Simulation summary

* cubic Mo3Co3C (Fd-3m): DFT-r2SCAN (remark: metallic, and in good metals electrons carry most of the heat) Pugh ratio (K/G) 2.41, longitudinal wave velocity 6.38 km s⁻¹, vt 3.30 km s⁻¹, average elastic wave velocity vm 3.70 km s⁻¹, Debye temperature θD 480 K, minimum lattice thermal conductivity 1.4 W/(m·K)
* monoclinic Ti(SO3)2 (P2_1/c): r²SCAN+U Pugh ratio (K/G) 1.58, longitudinal wave velocity 5.37 km s⁻¹, vt 3.15 km s⁻¹, average elastic wave velocity vm 3.49 km s⁻¹, Debye temperature θD 439 K, minimum lattice thermal conductivity 1.2 W/(m·K)
* tetragonal NbNi12Al3 (P4/mmm): DFT-r2SCAN (remark: metallic, and in good metals electrons carry most of the heat) Pugh ratio (K/G) 2.00, longitudinal wave velocity 6.55 km s⁻¹, vt 3.59 km s⁻¹, average elastic wave velocity vm 4.00 km s⁻¹, Debye temperature θD 532 K, minimum lattice thermal conductivity 1.5 W/(m·K)
* orthorhombic La2Ni2Ga3Sn (Cmmm): DFT-r2SCAN (remark: metallic, and in good metals electrons carry most of the heat) Pugh ratio (K/G) 1.72, longitudinal wave velocity 4.67 km s⁻¹, vt 2.67 km s⁻¹, average elastic wave velocity vm 2.97 km s⁻¹, Debye temperature θD 322 K, minimum lattice thermal conductivity 0.74 W/(m·K)
* monoclinic Mo2SbS2 (P2_1/m): DFT-r2SCAN (remark: metallic, and in good metals electrons carry most of the heat) Pugh ratio (K/G) 1.60, longitudinal wave velocity 4.90 km s⁻¹, vt 2.86 km s⁻¹, average elastic wave velocity vm 3.17 km s⁻¹, Debye temperature θD 353 K, minimum lattice thermal conductivity 0.82 W/(m·K)
* monoclinic TmP5 (P2_1/m): DFT-r2SCAN Pugh ratio (K/G) 1.47, longitudinal wave velocity 5.56 km s⁻¹, vt 3.32 km s⁻¹, average elastic wave velocity vm 3.68 km s⁻¹, Debye temperature θD 404 K, minimum lattice thermal conductivity 0.93 W/(m·K)
* Ba2FeHfO6 (Fm-3m): r²SCAN+U (remark: metallic, and in good metals electrons carry most of the heat) Pugh ratio (K/G) 2.06, longitudinal wave velocity 5.80 km s⁻¹, vt 3.15 km s⁻¹, average elastic wave velocity vm 3.51 km s⁻¹, Debye temperature θD 440 K, minimum lattice thermal conductivity 1.2 W/(m·K)
* triclinic InGeTaS5 (P-1): DFT-r2SCAN Pugh ratio (K/G) 1.41, longitudinal wave velocity 2.80 km s⁻¹, vt 1.69 km s⁻¹, average elastic wave velocity vm 1.87 km s⁻¹, Debye temperature θD 191 K, minimum lattice thermal conductivity 0.41 W/(m·K)
* TiCo6Sn6 (P6/mmm): DFT-r2SCAN (remark: metallic, and in good metals electrons carry most of the heat) Pugh ratio (K/G) 1.95, longitudinal wave velocity 4.97 km s⁻¹, vt 2.74 km s⁻¹, average elastic wave velocity vm 3.05 km s⁻¹, Debye temperature θD 361 K, minimum lattice thermal conductivity 0.92 W/(m·K)
* Ba2AuAl6Si4 (R-3m): DFT-r2SCAN (remark: metallic, and in good metals electrons carry most of the heat) Pugh ratio (K/G) 1.69, longitudinal wave velocity 5.38 km s⁻¹, vt 3.10 km s⁻¹, average elastic wave velocity vm 3.44 km s⁻¹, Debye temperature θD 361 K, minimum lattice thermal conductivity 0.80 W/(m·K)
* orthorhombic Ba2Nd2Fe4O11 (Cmmm): r²SCAN+U Pugh ratio (K/G) 1.90, longitudinal wave velocity 6.42 km s⁻¹, vt 3.57 km s⁻¹, average elastic wave velocity vm 3.98 km s⁻¹, Debye temperature θD 506 K, minimum lattice thermal conductivity 1.4 W/(m·K)
* Zr6MoPd (I4/mmm): DFT-r2SCAN (remark: metallic, and in good metals electrons carry most of the heat) Pugh ratio (K/G) 2.65, longitudinal wave velocity 4.73 km s⁻¹, vt 2.37 km s⁻¹, average elastic wave velocity vm 2.66 km s⁻¹, Debye temperature θD 288 K, minimum lattice thermal conductivity 0.70 W/(m·K)
* Ho3PON4 (I4/mcm): DFT-r2SCAN Pugh ratio (K/G) 1.49, longitudinal wave velocity 6.25 km s⁻¹, vt 3.71 km s⁻¹, average elastic wave velocity vm 4.11 km s⁻¹, Debye temperature θD 541 K, minimum lattice thermal conductivity 1.5 W/(m·K)
* Sc6Ni5Ir (Cmmm): DFT-r2SCAN (remark: metallic, and in good metals electrons carry most of the heat) Pugh ratio (K/G) 2.49, longitudinal wave velocity 5.39 km s⁻¹, vt 2.76 km s⁻¹, average elastic wave velocity vm 3.09 km s⁻¹, Debye temperature θD 366 K, minimum lattice thermal conductivity 0.96 W/(m·K)
* monoclinic Ba3Ga3N5 (C2/c): DFT-r2SCAN Pugh ratio (K/G) 2.74, longitudinal wave velocity 4.60 km s⁻¹, vt 2.28 km s⁻¹, average elastic wave velocity vm 2.56 km s⁻¹, Debye temperature θD 294 K, minimum lattice thermal conductivity 0.76 W/(m·K)
* Ta5Nb4Pt (P4/mmm): DFT-r2SCAN (remark: metallic, and in good metals electrons carry most of the heat) Pugh ratio (K/G) 3.95, longitudinal wave velocity 4.43 km s⁻¹, vt 1.93 km s⁻¹, average elastic wave velocity vm 2.18 km s⁻¹, Debye temperature θD 249 K, minimum lattice thermal conductivity 0.68 W/(m·K)
* orthorhombic K3Au5Tl (Imma): DFT-r2SCAN (remark: metallic, and in good metals electrons carry most of the heat) Pugh ratio (K/G) 2.56, longitudinal wave velocity 2.67 km s⁻¹, vt 1.36 km s⁻¹, average elastic wave velocity vm 1.52 km s⁻¹, Debye temperature θD 152 K, minimum lattice thermal conductivity 0.34 W/(m·K)
* Rb2SbBr6 (Fm-3m): r²SCAN+rVV10 (remark: metallic, and in good metals electrons carry most of the heat) Pugh ratio (K/G) 2.08, longitudinal wave velocity 2.63 km s⁻¹, vt 1.43 km s⁻¹, average elastic wave velocity vm 1.59 km s⁻¹, Debye temperature θD 147 K, minimum lattice thermal conductivity 0.30 W/(m·K)
* hexagonal Ti2Si (P6_3/mmc): DFT-r2SCAN (remark: metallic, and in good metals electrons carry most of the heat) Pugh ratio (K/G) 1.57, longitudinal wave velocity 7.73 km s⁻¹, vt 4.54 km s⁻¹, average elastic wave velocity vm 5.03 km s⁻¹, Debye temperature θD 608 K, minimum lattice thermal conductivity 1.5 W/(m·K)
* monoclinic RbHS2O7 (P2_1/c): DFT-r2SCAN Pugh ratio (K/G) 1.99, longitudinal wave velocity 2.94 km s⁻¹, vt 1.61 km s⁻¹, average elastic wave velocity vm 1.80 km s⁻¹, Debye temperature θD 217 K, minimum lattice thermal conductivity 0.57 W/(m·K)
* orthorhombic HfPtCu (Cmcm): DFT-r2SCAN (remark: metallic, and in good metals electrons carry most of the heat) Pugh ratio (K/G) 2.70, longitudinal wave velocity 4.31 km s⁻¹, vt 2.15 km s⁻¹, average elastic wave velocity vm 2.41 km s⁻¹, Debye temperature θD 282 K, minimum lattice thermal conductivity 0.74 W/(m·K)
* Ni4PdSe8 (C2/m): DFT-r2SCAN (remark: metallic, and in good metals electrons carry most of the heat) Pugh ratio (K/G) 2.22, longitudinal wave velocity 3.74 km s⁻¹, vt 1.98 km s⁻¹, average elastic wave velocity vm 2.22 km s⁻¹, Debye temperature θD 248 K, minimum lattice thermal conductivity 0.61 W/(m·K)
* CuNiFe2Cr8S16 (R3m): DFT-r2SCAN Pugh ratio (K/G) 2.68, longitudinal wave velocity 5.95 km s⁻¹, vt 2.97 km s⁻¹, average elastic wave velocity vm 3.33 km s⁻¹, Debye temperature θD 384 K, minimum lattice thermal conductivity 0.99 W/(m·K)
* La3Au4In2 (C2/m): DFT-r2SCAN (remark: metallic, and in good metals electrons carry most of the heat) Pugh ratio (K/G) 3.54, longitudinal wave velocity 3.16 km s⁻¹, vt 1.43 km s⁻¹, average elastic wave velocity vm 1.62 km s⁻¹, Debye temperature θD 164 K, minimum lattice thermal conductivity 0.39 W/(m·K)